ordered SnS$_{0.25}$Te$_{1.75}$ (P3m1, no. 156) by rev-vdW-DF2 -> average volume per atom 30.8 A^3/atom
ordered Hf$_{0.75}$Zr$_{0.25}$O$_2$ (P-4m2, no. 115), uniaxial strain ∥ [100]: +1.5%, transverse dimensions constant by PET-OMat-S+D3(BJ) (machine-learned potential) -> energy relative to the unstrained structure 2.855 meV atom⁻¹, σ$_{uniaxial}$ (tensile > 0) 5.437 GPa
Rh$_4$V$_3$Ge$_6$ (I4/mmm, no. 139) by PBE -> enthalpy of formation -0.14 eV atom⁻¹
ScIn$_4$GaN$_6$ (C2/m, no. 12), (001) in-plane biaxial strain of -1.6% by PBEsol -> longest In–neighbour distance in the first coordination sphere 2.369 Å, relative change in the (001) interplanar spacing 1.585 %
Ca$_2$MnCoO$_6$ (P4/mmm, no. 123) by PET-OMat-S (machine-learned potential) -> bulk modulus B 119 GPa
ordered Sn$_{0.5}$Ge$_{2.5}$N$_4$ (R-3m, no. 166) by PET-OMat-S+D3(BJ) (machine-learned potential) -> bulk modulus B 205 GPa
Sr2ZrGeS6 (P-3m1) by SevenNet-0 (machine-learned potential) (remark: without LO-TO splitting) -> highest-frequency Γ mode without LO–TO splitting 365 cm-1
PbCl2-type BaI$_2$, uniaxial strain ∥ [100]: +2.25%, transverse dimensions constant by PBE (remark: without LO-TO splitting) -> highest-frequency Γ mode without LO–TO splitting 97 cm-1
Sc2Se2Te, sheet, +3.6% biaxial strain in its plane by r2SCAN (remark: without LO-TO splitting) -> highest-frequency Γ mode without LO–TO splitting 249 cm-1
TaNbO$_5$ (P2/m, no. 10), (001) in-plane biaxial strain of +2.4% by PBEsol -> average volume per atom 18.1 A^3/atom
Sr5OSe4 (I4/mmm) by PBEsol -> calculated E$_{gap}$ 1.72 eV
ordered GaAs$_{0.875}$P$_{0.125}$ (P3m1, no. 156), under biaxial strain of -2.4% in the (0001) plane, other dimensions fixed by GFN1-xTB (tight binding) -> frequency of the lowest Γ-point optical mode (negative values denote imaginary frequencies) 25.00 cm-1
KSrAl$_7$Ge (P4mm, no. 99) by PBE (remark: doubtful) -> density of electronic states g(E) within roughly 0.2 eV on either side of the Fermi level 0.300 states/eV per atom
EuZn$_5$Ga (P6$_3$/mmc, no. 194) by PBE+U -> lattice parameter a 5.360 Å, c lattice constant 20.60 Å
ordered PbZr$_{0.5}$Ti$_{0.5}$O$_3$ (P4mm, no. 99) by PBE0 -> calculated smallest direct gap 4.737 eV
ZrTi3O8 (Immm) by GFN1-xTB (tight binding) -> average volume per atom 9.8 A^3/atom